* Ge2Si≡Si• center near the interface of HfO2/SiO2 with Si0.75Ge0.25(001) coherently strained to Si, 0.6 Å into the Si0.75Ge0.25 from interface 4, the lower (001) face of Si0.75Ge0.25 against SiO2, total charge -1, reaction: Si-H + H in a bond of the channel → bare Si + H2: HISS (remark: one path at one site in one model; the bonds that change differ from those named; the same calculation in HSE06 missed its lab check) barrier for the forward reaction 1.29 eV, reverse reaction barrier 0.47 eV, energy change of the reaction (products minus reactants) 0.81 eV